First-principles data

hexagonal Na$_{3}$AgCr$_{2}$O$_{6}$ (space group P6$_{3}$22, No. 182) by PBE+U → net magnetization 0.33 Bohr magnetons per atom